Simulation summary

Crystal  Space group  System  Theory  Energy relative to the unstrained cell [meV/atom]  Mean in-plane stress, positive in tension [GPa]
trigonal SnGe2SeTe2  P3m1  (0001) plane strained biaxially by +1.5%, remaining dimensions unchanged  PBEsol  4.171  1.735